Computed values

formula, space group, system, theory, remark, result
monoclinic YScIn2N4, Cm, -, PET-OMAD-S (machine-learned potential), -, bulk elastic modulus 171 GPa
ZrSn2S2Se4, P3m1, -, HSE06+D3(BJ), without LO-TO splitting, highest phonon wavenumber at q = 0 (without LO–TO splitting) 339 cm^-1
tetragonal Cs2PbCl4Br2, I4/mmm, in the unit cell of Cs2GeCl4Br2, DFT (r2SCAN), without LO-TO splitting, highest phonon wavenumber at q = 0 (without LO–TO splitting) 251 cm^-1
tetragonal Ba2CuTeO6, I4/mmm, -, DFT (PBEsol), -, lowest zone-centre optic mode frequency (negative when imaginary) 65.80 cm^-1